DFT results

clean amorphous InGaZnO4 surface, Cl atom (bonded to In) of intact adsorbed InCl3, surface coverage 0.86 nm⁻² by r2SCAN+rVV10 (remark: one small patch, and a learned potential made the glass) -> bond length d(Cl-In) 2.34 Å, vertical distance above the highest heavy atom of the adsorbate-free surface 1.2 Å